formula, system, method, remark, result
"ZnSe incorporating 42% ZnS and 10^15.6 nitrogen atoms per cm³, grown at 600 °C with anion share 0.22 under a hydrogen pressure of 10^0 bar and subsequently heat-treated at 600 °C", -, VASP (PBEsol with hybrid band edges), "hydrogen from H2 or its compound with the anion, whichever gives it the lower chemical potential", log10 hole carrier concentration (cm-3) 15.53; log₁₀ of the concentration of compensating charges in cm⁻³ 13.67
zinc-blende ZnS, lithium substitutional on zinc (LiZn), "r2SCAN, against HSE06's band edges", -, dopant acceptor level above the VBM 0.38 eV; distance of the deepest charge transition level from the closer band edge 0.38 eV